## (11-20) CuPt-ordered Ga0.5Al0.5As surface, 10.0 Å slab
PBE+D3(BJ) results
remark: doubtful: it includes the strain energy of another functional's geometry
surface energy: 0.91 J m⁻²